According to r²SCAN, Ta at the [1-10] Σ19 (116) symmetric tilt grain boundary in bcc Mo (preferred segregation site, areal solute density 1/0.61 nm⁻²) has a shortest Ta-Mo distance from the solute of 2.65 Å, a Bader charge of the Ta solute of 0.76 e and a Voronoi volume of the Ta solute of 20.1 Å³. At the ωB97M-V/C-PCM//B3LYP-D4 level, the aqueous cleavage of the Si-Si bond of SiH2(SiH3)-SiH3 (a cluster model of silicon) by water (helped by ethylenediamine) (3 further explicit waters, etchant at 1 mol/L, associative path) (remark: this method missed its lab check; in ωB97M-V/SMD it lies below a neighboring minimum, so is no barrier from that side) shows a Gibbs energy of the third transition state relative to the separated reactants (H transfer, 25 °C) of 63.4 kJ/mol. According to HSE06 (partly with r²SCAN force constants) + T-matrix and Boltzmann transport, the Fe_Zn defect in wurtzite ZnO [P6_3mc] (charge state +1, 5 unpaired electrons, free-carrier scattering neglected, defect concentration 1 × 10²⁰ cm⁻³, directionally averaged) (remark: the same calculation in r2SCAN missed its lab check on dopants that give free carriers; the defect's scattering is probably a little low; leaves out scattering by the defect's spin or reorientation) has a reduction of the lattice thermal conductivity at 300 K of 7.3 % and an added thermal resistivity at 300 K of 1.5 m K/kW. At the PBE0-D3(BJ) level, the gas-phase reaction Cd(OMe)2 → CdH(OMe) + HCHO (remark: not checked against measurements) shows an activation enthalpy at 298 K (one step) of 142.7 kJ/mol and an activation entropy at 298 K and 1 bar (one step) of -9 J/(mol K). At the LAK on r²SCAN geometries level, a Ga atom (neighbours O at 1.88, 1.88 and 1.88 Å; nearest metal Ga at 3.01 Å; 2.19 Å from the defect) with the most spin in its sphere at an O vacancy (charge +1; the missing O was bonded to 2 Ga and 1 Zn; nearest metals Ga at 1.8 Å, Zn at 2.1 Å, Ga at 2.2 Å, Zn at 2.8 Å and Ga at 3.2 Å) in amorphous indium gallium zinc oxide with an atomic ratio of In:Ga:Zn = 2:3:1 (remark: a learned potential made the glass; it may ionize in a larger cell; this form is never the stable one in HSE06) shows a net s spin on the atom (in its PAW sphere) of 0.141 electrons, a net p spin on the atom (in its PAW sphere) of 0.094 electrons and a net d spin on the atom (in its PAW sphere) of 0.004 electrons. According to LAK on r²SCAN geometries, an O atom (neighbours Ga at 1.93 Å (which has 5 O), Zn at 1.97 Å (4 O), In at 2.18 Å (5 O), In at 2.34 Å (4 O); 4.65 Å from the defect) at an O vacancy holding one H (charge 0; as H on metal; the missing O was bonded to 1 In, 1 Ga and 1 Zn; nearest metals Ga at 1.7 Å, Zn at 1.9 Å, Zn at 2.9 Å, In at 3.1 Å and In at 3.6 Å) in reduced-density amorphous InGaZnO4 (ρ = 5.24 g cm⁻³) (remark: not checked against measurements; a learned potential made the glass; it may ionize in a larger cell) has an isotropic ¹⁷O hyperfine coupling of -55.4 MHz, a principal ¹⁷O hyperfine value (smallest in size) of -48.5 MHz, a principal ¹⁷O hyperfine value (middle in size) of -48.8 MHz and a principal ¹⁷O hyperfine value (largest in size) of -68.9 MHz. At the HSE06 on r²SCAN+rVV10 geometries level, gadolinium–titanium co-doped tetragonal HfO2 (P42/nmc), on 6.25% and 3.12% of cation sites respectively, with 1.56% of O sites vacant as compensation (fully relaxed Hf29Gd2TiO63 supercell, one special quasi-random structure) (remark: the same calculation in r2SCAN+rVV10 missed its lab check) shows an energy relative to the polar Pca21 phase of 20.6 meV per formula unit. At the rev-vdW-DF2 level, Zn in place of one Si atom 4.5 Å below the Si-terminated hexagonal MoSi2(10-11) surface shows a height of Zn above the clean surface's top atoms of -4.55 Å, a displacement of Zn from the lattice site of 0.03 Å, a distance from Zn to the nearest Si of 2.53 Å, a distance from Zn to the nearest Mo of 2.62 Å, a Bader charge of Zn of 0.02 e and a largest displacement of a host atom of 0.09 Å. At the PBE0-D3(BJ) on r²SCAN+rVV10 geometries level, the reaction B-O + H2O → B-OH + H-O of one molecule with one B-O bond in borophosphosilicate glass with three B and two P to 14 Si (modelled as Si28B6P4O75) (at one 1.37 Å bond picked for a low transition state, with the attacked B bonded to 3 O, and the leaving O to 1 B and 1 Si at an angle of 123° to the bond) (remark: not checked against measurements; the glass is a bond-switching model) shows an energy of the molecule beside the bond before it reacts (relative to the free gas and the empty glass) of -0.70 eV. According to r²SCAN+rVV10, atomic H adsorbed on dried amorphous SiO2, with strained, exposed Si and 1.4 free OH per nm² (coverage of 0.69 × 10¹⁴ cm⁻²) (remark: one small patch, and a learned potential made the glass; the surface is metastable, as it has a lower form; a bond of the surface opens) has a deformation energy of the surface of 4.04 eV, an interaction energy of the deformed adsorbate and surface of -5.57 eV, a nonlocal dispersion term of the adsorption energy of -0.03 eV, a zero-point energy change on adsorption of 0.31 eV and a highest harmonic wavenumber of the adsorbate of 3650 cm-1. According to r²SCAN ΔSCF on r²SCAN+rVV10 geometries, an N atom (in C12H29N3Ta; bonded to C and Ta) of reacted Ta(NtBu)(NEt2)3 (split into C12H29N3Ta (on Si and Ti) and C4H10N (on Si and Ti)) on bare (001) surface of C54-TiSi2 (coverage 0.64 × 10¹⁴ cm⁻²) (remark: its lab check passed, but had no case like this; the thin slab distorts; the surface is metastable, as it has a lower form; other products may be lower) has a core-level N 1s binding energy (from the Fermi level, calibrated to one measured line) of 396.55 eV. At the a collision-limit estimate on CCSD(T)//PBE0-D3(BJ) level, the gas-phase reaction [Lu(OH)3]2 → 2 Lu(OH)3 (remark: not checked against measurements) shows a log10 of an upper bound on the high-pressure rate constant in s⁻¹ (200 °C) of -14.2, a log10 of an upper bound on the high-pressure rate constant in s⁻¹ (300 °C) of -8.5 and a log10 of an upper bound on the high-pressure rate constant in s⁻¹ (400 °C) of -4.5.